First-principles data

With rVV10, we obtain for Zn substituting for Ge (next to 3 Hf and 6 Rh) in HfRhGe [P31m] (1 in 9) (remark: doubtful: it includes the strain energy of another functional's geometry) an energy of substitution of 0.32 eV.

Calculations on NaLi3Ca4Tl4Sn4 [P-43m, #215] with DFT (PBEsol) yield a highest Γ-point phonon frequency of the simulation cell of 237.2 cm⁻¹ and an alloy formation enthalpy from the F-43m parent compounds NaCaTlSn and LiCaTlSn of 1.704 meV per atom.

With SCAN+rVV10, we obtain for a neutral Co-on-Pt antisite in CoPtNi2Al4 [I4/mmm] (32-atom cell) a density of electronic states g(E) within roughly 0.4 eV on either side of the Fermi level of 0.323 states/eV per atom, a spin polarisation of the electronic states near the Fermi level of -1.50 %, a total spin moment ms of the cell of 7.505 μ_B and a max. atomic spin moment ms of 1.400 μ_B.

Calculations on Al incorporated on the Zn sublattice (6-fold site) in Zn2VO4 [Imma, #74] (1 in 8) with hybrid DFT (HSE06) yield an energy of substitution of -3.79 eV.

Calculations on Nb3VN4(11-20) surface [P3m1, #156] (6.2 Å film) with HSE12+SOC yield a calculated Eg (direct) of 0.729 eV.

Calculations on a neutral vacant Si site (site 2 of 5) in Si4C [C2, #5] (40-atom cell, Si-rich) with PET-OMat-S (machine-learned potential) yield a formation enthalpy of 2.72 eV.

Calculations on a neutral Nb-on-Al antisite (next to 8 Al, 2 Mo, 1 Nb and 1 Ti) in TiNbMo2Al12 [I4/mmm] (32-atom cell, from the pure elements) with DFT (LDA) (remark: doubtful: it includes the strain energy of another functional's geometry) yield a formation enthalpy of 1.48 eV.

With DFT (r2SCAN), we obtain for neutral interstitial O in Mn5Co6Si [Immm, #71] (24-atom cell) a density of electronic states g(E) within roughly 0.4 eV on either side of the Fermi level of 0.572 states/eV per atom, a spin polarisation of the electronic states near the Fermi level of 66.22 %, a total spin moment ms of the cell of 42.11 μ_B and a max. atomic spin moment ms of 3.318 μ_B.

Calculations on As incorporated on the Te sublattice (next to 4 Pb and 2 Sn) in PbSnSTe [P-1, #2] (1 in 8) with r²SCAN-L (remark: doubtful: it includes the strain energy of another functional's geometry) yield an energy of substitution of 0.81 eV.

Calculations on FePt4 [I4/m, #87] with PBEsol+SOC yield a magnetic moment of 0.76 μB per atom.

With vdW-DF3-opt1, we obtain for neutral antisite W on the Ti sublattice in W2TiMoS8 [P3m1, #156] (48-atom cell, from the pure elements) (remark: doubtful: it includes the strain energy of another functional's geometry) a formation enthalpy of 1.53 eV.

With DFT (PBEsol), we obtain for LiReO3(11-20) surface [R3c, #161] (10.1 Å film) a surface formation energy of 1.30 J/m2.